Computed values

rev-vdW-DF2 run on B6C2F12 (space group R-3, #148) finished: formation energy = -2.3 eV per atom
DFT (r2SCAN) run on LaYCrO6 (space group P-1) finished: formation energy = -3.0 eV per atom